{"compound": "MgCu2SiSe4", "space_group": "#31", "system": "P at the Si position", "method": "DFT-HSE06", "E_ZPL (hole capture, initial charge 0) [eV]": 1.16, "relaxation energy for hole capture in charge state 0 [eV]": 0.35, "⟨ħω⟩ (h⁺ capture, initial q = 0) [meV]": 25, "Huang–Rhys factor (lower bound) for hole capture in the 0 charge state": 14.2, "classical hole capture barrier (q = 0) [eV]": 0.48, "peak emission energy Eem for hole capture at charge 0 (if radiative) [eV]": 0.81}
{"compound": "HgMgTe2", "space_group": "#160", "system": "(11-20) surface plane, outermost layer HgMgTe2, subsurface HgMgTe2, from the bulk band edges", "method": "DFT-HSE06", "electron affinity (EA) [eV]": 4.58}
{"compound": "Magnéli phase V8O15", "method": "r2SCAN+U", "net spin moment [Bohr magnetons per atom]": 0.43}
{"compound": "Ti8ON4", "space_group": "P-4m2", "system": "(100) surface, ending in Ti4ON2 over Ti4N2", "method": "DFT-r2SCAN", "work function Φ [eV]": 2.88}
{"compound": "C3H3InO6", "space_group": "#173", "system": "Cl at the O position, Wyckoff 6c, x = 0.02, y = 0.58, z = 0.76, at equilibrium with the competing phases the host would decompose into", "method": "r2SCAN+rVV10 with HSE06 band edges", "formation energy in the +1 charge state with the Fermi level at the valence band maximum [eV]": -0.90, "formation energy in the 0 charge state with the Fermi level at the valence band maximum [eV]": 2.84, "formation energy in the -1 charge state with the Fermi level at the valence band maximum [eV]": 6.63}
{"compound": "SrS3", "space_group": "#41", "system": "(011) surface plane, outermost layer S, subsurface 2 S, from the bulk band edges", "method": "r2SCAN+rVV10", "ionisation energy [eV]": 4.64}
{"compound": "Ba4PtO6", "space_group": "R-3c", "system": "(01-12) surface, ending in half a plane of Ba over O, from the bulk band edges", "method": "DFT-r2SCAN", "remark": "The ionisation energy lies outside the usual range, so it may be wrong", "ionisation energy [eV]": 1.07}
{"compound": "Bi2(SeO3)3", "space_group": "P21/c", "system": "(10-1) surface, ending in O over O and 2 Se", "method": "DFT-r2SCAN", "surface energy per unit area [J m-2]": 0.25}